| crystal | symmetry | theory | result |
|---|---|---|---|
| monoclinic Rb3Tl2PuO6 | C2/m, #12 | r2SCAN+U | maximum local spin magnetic moment μ_spin within a sphere 1.24 μB |
| orthorhombic Nb3MnRh4 | Pmma, #51 | r²SCAN | maximum local spin magnetic moment μ_spin within a sphere 3.79 μB; relative energy of the lowest-lying non-altermagnetic spin structure (lowest altermagnet taken as zero) -48 meV per magnetic atom |
| hexagonal YFeSi | P-62m, #189 | r²SCAN | maximum local spin magnetic moment μ_spin within a sphere 2.86 μB |
| orthorhombic Mn2ZnN | Cmcm, #63 | r²SCAN | maximum local spin magnetic moment μ_spin within a sphere 3.05 μB; relative energy of the lowest-lying non-altermagnetic spin structure (lowest altermagnet taken as zero) -233 meV per magnetic atom |
| monoclinic LiAg5F8 | C2, #5 | r²SCAN | maximum local spin magnetic moment μ_spin within a sphere 0.44 μB; splitting between spin-up and spin-down bands averaged over the top 1 eV of filled states 0.018 eV; mean spin-splitting energy over the first 1 eV of the unoccupied bands 0.038 eV; relative energy of the lowest-lying non-altermagnetic spin structure (lowest altermagnet taken as zero) 0.4 meV per magnetic atom |
| FrCmTe2 | R-3m | r2SCAN+rVV10 | maximum local spin magnetic moment μ_spin within a sphere 6.85 μB |
| orthorhombic NbFeB | Pmma, #51 | r²SCAN | maximum local spin magnetic moment μ_spin within a sphere 1.83 μB; relative energy of the lowest-lying non-altermagnetic spin structure (lowest altermagnet taken as zero) -8.5 meV per magnetic atom |
| monoclinic V5Te4 | C2/m, #12 | r²SCAN | maximum local spin magnetic moment μ_spin within a sphere 2.25 μB |
| Fe4Pt5Ga | P4/mmm | r²SCAN | maximum local spin magnetic moment μ_spin within a sphere 3.30 μB |
| monoclinic La8CoAg2 | C2/m, #12 | r²SCAN | maximum local spin magnetic moment μ_spin within a sphere 0.17 μB |
| Ti3In2Al | P4/mmm | r²SCAN | maximum local spin magnetic moment μ_spin within a sphere 1.06 μB |
| Y2Si | C2/m | r²SCAN | maximum local spin magnetic moment μ_spin within a sphere 0.16 μB |
| tetragonal AgBiCu2F8 | I422, #97 | r2SCAN+U | maximum local spin magnetic moment μ_spin within a sphere 0.78 μB; relative energy of the lowest-lying non-altermagnetic spin structure (lowest altermagnet taken as zero) -1.3 meV per magnetic atom |
| rhombohedral YV6Sn4 | R-3m, #166 | r²SCAN | maximum local spin magnetic moment μ_spin within a sphere 1.33 μB; splitting between spin-up and spin-down bands averaged over the top 1 eV of filled states 0.144 eV; mean spin-splitting energy over the first 1 eV of the unoccupied bands 0.13 eV; largest transport spin polarization 48 %; relative energy of the lowest-lying non-altermagnetic spin structure (lowest altermagnet taken as zero) 0.1 meV per magnetic atom |
| LaCuF5 | C2/c | r2SCAN+U | maximum local spin magnetic moment μ_spin within a sphere 0.81 μB; splitting between spin-up and spin-down bands averaged over the top 1 eV of filled states 0.016 eV; mean spin-splitting energy over the first 1 eV of the unoccupied bands 0.006 eV; relative energy of the lowest-lying non-altermagnetic spin structure (lowest altermagnet taken as zero) 0.0 meV per magnetic atom |
| V3Pd12Al | P4/mmm | r²SCAN | maximum local spin magnetic moment μ_spin within a sphere 1.90 μB |
| HfMn6Si6 | P6/mmm | r²SCAN | maximum local spin magnetic moment μ_spin within a sphere 2.19 μB |
| monoclinic V2WS6 | C2/m, #12 | r2SCAN+rVV10 | maximum local spin magnetic moment μ_spin within a sphere 0.86 μB |
| tetragonal NiIr | P4/nmm, #129 | r²SCAN | maximum local spin magnetic moment μ_spin within a sphere 0.77 μB |
| orthorhombic CeIrAl | Pnma, #62 | r²SCAN | maximum local spin magnetic moment μ_spin within a sphere 0.56 μB |
| CoNb2Se4S2 | C2/m | r2SCAN+rVV10 | maximum local spin magnetic moment μ_spin within a sphere 1.17 μB |
| orthorhombic Sc6Co2As | Immm, #71 | r²SCAN | maximum local spin magnetic moment μ_spin within a sphere 0.50 μB |
| monoclinic Cu3S2F2 | P21/c, #14 | r²SCAN | maximum local spin magnetic moment μ_spin within a sphere 0.48 μB; relative energy of the lowest-lying non-altermagnetic spin structure (lowest altermagnet taken as zero) -8.1 meV per magnetic atom |
| orthorhombic K2CoSiO4 | Pca21, #29 | r2SCAN+U | maximum local spin magnetic moment μ_spin within a sphere 2.49 μB; splitting between spin-up and spin-down bands averaged over the top 1 eV of filled states 0.001 eV; mean spin-splitting energy over the first 1 eV of the unoccupied bands 0.001 eV |